DFT results

Within HSE06 on r2SCAN geometries, a Ga atom (bonded to 5 O at 1.87 to 1.95 Å) in a-InGaZnO (In:Ga:Zn = 1:4:1) (quenched sample no. 4, free of defects) (remark: such values missed their lab check; a learned potential made the glass) is found to have a ⁷¹Ga C_Q of 24.1 MHz.

Within DFT (r2SCAN), a Ga atom (bonded to 4 O; 3.88 Å from the defect) at an O vacancy (charge 0; the missing O was bonded to 4 In; nearest metals In at 2.0 Å, In at 2.1 Å, In at 2.2 Å, In at 2.6 Å and Ga at 3.5 Å) in amorphous In-Ga-Zn oxide (In:Ga:Zn = 3:1:2) (remark: such values missed their lab check; a learned potential made the glass; includes a lasting rearrangement of the glass) is found to have a ⁷¹Ga C_Q of 12.1 MHz and a quadrupolar asymmetry of 0.33.

Within DFT (r2SCAN), a Ga atom (bonded to 4 O at 1.83 to 1.89 Å) in a-InGaO (In:Ga = 1:1) (quenched sample no. 5, free of defects) (remark: such values missed their lab check; a learned potential made the glass; the sign means little, as η is near 1) is found to have a ⁷¹Ga C_Q of -11.9 MHz and a quadrupolar asymmetry of 0.97.

A Ga atom (with a share of the trapped electrons; neighbours O at 1.89, 1.89 and 1.90 Å; nearest metal Zn at 2.51 Å; 3.22 Å from the defect) at interstitial H (charge -1; as a hydroxyl; nearest metals Zn at 2.5 Å, Ga at 2.5 Å, Zn at 2.5 Å, Ga at 2.6 Å and Ga at 3.0 Å) in a-GaZnO (Ga:Zn = 1:1) was studied in LAK on r2SCAN geometries (remark: such values missed their lab check; a learned potential made the glass; metals trap two of the electrons; includes a lasting rearrangement of the glass), where its ⁷¹Ga C_Q equals -14.0 MHz and its quadrupolar asymmetry equals 0.43.

A Ga atom (bonded to 5 O at 1.89 to 1.99 Å) in a-InGaZnO (In:Ga:Zn = 2:3:1) (quenched sample no. 3, free of defects) was studied in DFT (r2SCAN) (remark: such values missed their lab check; a learned potential made the glass), where its ⁷¹Ga C_Q equals 22.8 MHz and its quadrupolar asymmetry equals 0.83.

A Ga atom (bonded to 4 O at 1.78 to 1.91 Å) in am-Ga2O3 (quenched sample no. 5, free of defects) was studied in DFT (r2SCAN) (remark: such values missed their lab check; a learned potential made the glass; the sign means little, as η is near 1), where its ⁷¹Ga C_Q equals 20.5 MHz and its quadrupolar asymmetry equals 0.91.

Within DFT (r2SCAN), a Ga atom (bonded to 4 O; 3.92 Å from the defect) at an O vacancy with one H 3.2 Å away (charge -1; as H on metal; the missing O was bonded to 3 Ga; the metals nearest to the vacant site are Ga at 1.6 Å, In at 1.8 Å, Ga at 2.1 Å, Ga at 3.1 Å and Ga at 3.4 Å) in a-InGaO (In:Ga = 1:5) (remark: such values missed their lab check; a learned potential made the glass; metals trap two of the electrons, and in HSE06 such forms are almost never as stable as charge +1) is found to have a ⁷¹Ga C_Q of 9.4 MHz and a quadrupolar asymmetry of 0.83.

A Ga atom (bonded to 4 O at 1.80 to 1.88 Å) (the higher in coupling of 2 such) in a-GaZnO (Ga:Zn = 2:1) (quenched sample no. 4, free of defects) was studied in HSE06 on r2SCAN geometries (remark: such values missed their lab check; a learned potential made the glass), where its ⁷¹Ga C_Q equals 12.3 MHz.